Ba2Zn2SnAs4 [C2/m]; r²SCAN+rVV10; Re ε_r at 633 nm wavelength: 6.6; imaginary part of the dielectric function at 633 nm: 14
Zr2Ti2N3 [C2/m]; DFT-r2SCAN; Zr 4d PDOS per atom integrated over occupied states: 2.6; normalized first moment of the occupied Zr 4d projected density of states about E_F: -3.46 eV; Ti 3d PDOS per atom integrated over occupied states: 2.6; normalized first moment of the occupied Ti 3d projected density of states about E_F: -2.79 eV; N 2p PDOS per atom integrated over occupied states: 4.1; normalized first moment of the occupied N 2p projected density of states about E_F: -5.36 eV
Ga3SiCN3 [Pm]; DFT-r2SCAN; electric field gradient V_zz at Si: -2.82 ×10²¹ V/m²; asymmetry parameter of the electric field gradient at Si: 0.46; electric field gradient V_zz at C: 0.40 ×10²¹ V/m²; asymmetry parameter of the electric field gradient at C: 0.74
C10H21ClCuN3Si [P-1]; r²SCAN+rVV10; mean atoms-in-molecules (AIM) basin volume for N: 12.3 Å3; mean atoms-in-molecules (AIM) basin volume for H: 6.5 Å3; mean atoms-in-molecules (AIM) basin volume for Cu: 18.9 Å3; mean atoms-in-molecules (AIM) basin volume for Si: 4.2 Å3; mean atoms-in-molecules (AIM) basin volume for C: 9.3 Å3; mean atoms-in-molecules (AIM) basin volume for Cl: 31.7 Å3